Calculated properties

LDA gives HfMoTiN3 (space group P-3m1) a computed band gap of 0.00 eV.

MACE-MPA-0 (machine-learned potential) gives Na2ScO6Br (space group R-3, rhombohedral) an incompressibility of 106 GPa.